LaMn6GaGe5 (space group Amm2, No. 38) was studied in r²SCAN, where its slope of ln(magnetic moment) vs. ln(volume) equals 0.96 and its incompressibility K equals 69.3 GPa. Within r2SCAN+rVV10, C16H20N4O4 (space group P-1, No. 2) is found to have a VB1–VB2 splitting of 0.05 eV. Within r²SCAN, La2NiGa10 (space group I4/mmm) is found to have a La 5d electron count per atom (filled states) of 2.1, a lanthanum 5d band centre (filled states only, Fermi level at zero) of -2.94 eV, a La 4f electron count per atom (filled states) of 0.2, a lanthanum 4f band centre (filled states only, Fermi level at zero) of -1.52 eV, a Ni 3d electron count per atom (filled states) of 8.9 and a nickel 3d band centre (filled states only, Fermi level at zero) of -2.22 eV. Within r²SCAN, Co3Ta2Se8 (space group Pbam, No. 55) is found to have a Co 3d electron count per atom (filled states) of 7.7, a cobalt 3d band centre (filled states only, Fermi level at zero) of -1.93 eV, a Ta 5d electron count per atom (filled states) of 3.9, a Se 4p electron count per atom (filled states) of 4.4 and a selenium 4p band centre (filled states only, Fermi level at zero) of -3.23 eV.